First-principles data

RPBE gives Si at the Al site of the metastable Σ5 (310)[001] symmetric tilt boundary in θ-phase CuAl₂ (areal solute density 1/0.91 nm⁻²) (remark: not checked against measurements) a minimum segregation energy over all sites, relative to a substitutional site in bulk CuAl₂ (negative if bound) of -0.34 eV.